First-principles data

K2ZnSe2 (Ibam) | r2SCAN+rVV10 | mean Bader charge (K) 0.80 e | mean Bader charge (Zn) 0.75 e | mean Bader charge (Se) -1.17 e
C6H8N2OS (P21/c) | r2SCAN+rVV10 | electron mass (at 2° from [10−1]) 2.5 m_e | electron mass (at 22° from [101]) 5.0 m_e | electron mass (along b) 15 m_e
CsTl2ClF2 (P21/m) | r2SCAN+rVV10 | volume 28.0 Å³/atom
Nb2CoRu5B2 (P4/mbm), 99Ru Mössbauer spectrum | DFT (r2SCAN) | mean isomer shift against Ru metal -0.13 mm/s